hydroxylated (101) face of α-cristobalite SiO2 with 4.9 OH nm⁻² present as single silanols, band of the torsion of OH bonded to Si (one mode per cell) at the reacting site after the step O-SiMe3* + Sn(NMe2)4 → O-Sn(NMe2)3* + SiMe3(NMe2) (earlier: SiMe3(NMe2) binds at O-H and loses NMe2 as HNMe2), computational cell 1.6 nm² in area; rev-vdW-DF2 (remark: not checked against measurements; the product may have lower forms); out-of-plane IR intensity per cell 41 km/mol